Calculated properties

Compound; Space group; Method; Result
Ni6Be2H3; P4/mmm; r²SCAN; magnetic moment per atom 0.00 Bohr magnetons per atom
Ta2AuBe2; Immm; r²SCAN; average volume per atom 13.5 A^3/atom